First-principles data

DFT-r2SCAN run on ZnTiCO (space group R3m) finished: heat of formation = -0.95 eV atom⁻¹
DFT-r2SCAN run on Ga2Al2N3Sb (space group Pm) finished: heat of formation = -0.68 eV atom⁻¹
DFT-PBEsol run on Al3B3N5P (space group Amm2) (remark: doubtful: it includes the strain energy of another functional's geometry) finished: heat of formation = -0.47 eV atom⁻¹
DFT-PBEsol run on PbRu4Si (space group P-6m2) (remark: doubtful: it includes the strain energy of another functional's geometry) finished: heat of formation = 0.38 eV atom⁻¹
PBE+D3(BJ) run on Se4SnZr (space group P2/m) finished: heat of formation = -0.80 eV atom⁻¹
vdW-DF-cx run on ordered Sn0.625Ge0.375O (space group P4mm), P4mm order with 50% unlike pairs (remark: doubtful: it includes the strain energy of another functional's geometry) finished: heat of formation = -1.27 eV atom⁻¹
PET-OMat-S (machine-learned potential) run on NiPt2Si4Ti (space group Pm) finished: heat of formation = -0.53 eV atom⁻¹
PET-MAD-S 1.6 (machine-learned potential) run on Pb2Si3 (space group Cm) finished: heat of formation = 0.35 eV atom⁻¹
PET-OMAD-S (machine-learned potential) run on C2NbZr (space group R-3m) finished: heat of formation = -0.83 eV atom⁻¹
DFT-r2SCAN run on As2NiV (space group Pmn2_1) (remark: doubtful: it includes the strain energy of another functional's geometry) finished: heat of formation = -0.43 eV atom⁻¹
DFT-PBE run on C3NZr4 (space group Pm-3m) (remark: doubtful: it includes the strain energy of another functional's geometry) finished: heat of formation = -1.19 eV atom⁻¹
DFT-r2SCAN run on ordered Sn0.5Ge0.5Te (space group R-3m) finished: heat of formation = -0.12 eV atom⁻¹
PBE+D3 run on F6Li2Sn (space group P-31m) (remark: doubtful: it includes the strain energy of another functional's geometry) finished: heat of formation = -2.81 eV atom⁻¹
DFT-PBE run on AuNi3Sn4 (space group C2/m) finished: heat of formation = -0.22 eV atom⁻¹
revPBE run on InAg7O4 (space group C2/m) (remark: doubtful: it includes the strain energy of another functional's geometry) finished: heat of formation = -0.11 eV atom⁻¹
PBE+U run on NO7V3 (space group R3m) finished: heat of formation = -1.84 eV atom⁻¹